DFT results

## MnVO4 (Cmmm, orthorhombic), Ti_V defect, 12.5% Ti
PBEsol results
lattice constant a: 6.295 Å
lattice constant b: 6.345 Å
lattice constant c: 2.817 Å
mean distance from the doped site to its 6 nearest neighbours: 1.938 Å
change in volume per atom: 0.564 %

## SnSi5Ge6 (C2, monoclinic), Sb_Sn defect, 1 in 4
r²SCAN results
lattice constant a: 12.61 Å
lattice constant b: 5.631 Å
lattice constant c: 7.969 Å
mean distance from the doped site to its 4 nearest neighbours: 2.646 Å
change in volume per atom: 0.034 %